{"compound": "K2FeN2", "space_group": "I4/mmm, #139", "method": "DFT (r2SCAN)", "mass density [g/cc]": 2.49, "atomization energy per atom [eV per atom]": 2.89}
{"compound": "Y5NiGaPb", "space_group": "Fmmm, #69", "method": "DFT (r2SCAN)", "mass density [g/cc]": 6.20, "energy relative to competing phases [meV atom⁻¹]": 21, "atomization energy per atom [eV per atom]": 4.40, "density of states at the Fermi energy [per eV per atom]": 0.80}
{"compound": "Mo2ReC2", "space_group": "I4/mmm, #139", "method": "DFT (PBE)", "mass density [g/cc]": 11.77, "energy relative to competing phases [meV atom⁻¹]": 156, "atomization energy per atom [eV per atom]": 7.18, "density of states at the Fermi energy [per eV per atom]": 0.33}
{"compound": "Zr9O", "space_group": "P-1, #2", "method": "DFT (r2SCAN)", "mass density [g/cc]": 6.51, "atomization energy per atom [eV per atom]": 5.97, "density of states at the Fermi energy [per eV per atom]": 1.066}
{"compound": "Eu2OsH6", "space_group": "Fm-3m, #225", "method": "DFT (r2SCAN)", "mass density [g/cc]": 7.87, "energy relative to competing phases [meV atom⁻¹]": -209, "atomization energy per atom [eV per atom]": 3.61}
{"compound": "Nd3Pd3Bi4", "space_group": "I-43d, #220", "method": "DFT (r2SCAN)", "mass density [g/cc]": 10.22, "energy relative to competing phases [meV atom⁻¹]": 72, "density of states at the Fermi energy [per eV per atom]": 0.66}
{"compound": "Na4SrSI4", "space_group": "I4/mmm", "method": "DFT (r2SCAN)", "mass density [g/cc]": 3.74, "energy relative to competing phases [meV atom⁻¹]": 48, "atomization energy per atom [eV per atom]": 3.04}
{"compound": "LaIrBN", "space_group": "P4/nmm, #129", "method": "DFT (PBE)", "mass density [g/cc]": 10.30, "energy relative to competing phases [meV atom⁻¹]": -54, "atomization energy per atom [eV per atom]": 6.87, "density of states at the Fermi energy [per eV per atom]": 0.25}
{"compound": "FeBr3", "space_group": "R-3c", "method": "r2SCAN+U+rVV10", "mass density [g/cc]": 4.82, "observed": "FeBr3 (phase not stated): density = 4.5 g/cm³ (298 K, hexagonal crystals)"}
{"compound": "Sr3YV2O8", "space_group": "Cm, #8", "method": "DFT (r2SCAN)", "mass density [g/cc]": 5.32, "energy relative to competing phases [meV atom⁻¹]": 12, "atomization energy per atom [eV per atom]": 6.10}
{"compound": "Cs2CrSe2", "space_group": "Ibam", "method": "r2SCAN+rVV10", "mass density [g/cc]": 4.46, "atomization energy per atom [eV per atom]": 3.25}
{"compound": "Rb2Te5", "space_group": "Cmcm, #63", "method": "r2SCAN+rVV10", "mass density [g/cc]": 4.96, "energy relative to competing phases [meV atom⁻¹]": -20, "atomization energy per atom [eV per atom]": 2.67}